DFT results

With rev-vdW-DF2, we obtain for Mo(NH)(PF3)2 adsorbed on the Mo/N-terminated (001) surface of β-Mo2N a length of the longest F-P bond within the adsorbed species of 1.77 Å and a Mo-N bond length of the adsorbed species of 2.08 Å.